Task: estimate the r²SCAN result for Ru→Al substitution (Ru in place of Al) at the Σ3 (112)[11̄0] symmetric tilt GB in CsCl-structure IrAl (replacing aluminum 1.3 Å from the grain-boundary plane, one solute atom for every 0.88 nm²) (remark: not checked against measurements).
Answer: segregation energy from a substitutional site in bulk IrAl (negative if bound) -1.27 eV